Computed values

GaAlNP (space group Pmm2), +1% uniaxial strain along [100] by DFT (LDA) -> electronic density of states at the Fermi level N(EF) 0.020 states/eV per atom